We ran PBEsol on Mn2Fe4CoNi5 (Pmm2) (+1% strain applied along the [010] axis) and found that its distance from Co to its farthest first-shell neighbor is 2.486 Å and its average lateral strain is -0.362 %. When W5Co (Cmmm) (-0.75% uniaxial strain along [100]) is calculated with PBEsol, the distance from Co to its farthest first-shell neighbor is 2.680 Å and the average lateral strain is 0.243 %. When CoNiSi4 (Pmmn) ((100) in-plane biaxial strain of +1.5%) is calculated with r²SCAN, the distance from Co to its farthest first-shell neighbor is 2.326 Å and the perpendicular strain ε⊥ along the (100) normal is -1.200 %. When W2Co2NiRh (C2) (+0.8% biaxial strain in the (001) plane) is calculated with r²SCAN, the distance from Co to its farthest first-shell neighbor is 2.752 Å and the perpendicular strain ε⊥ along the (001) normal is -0.561 %.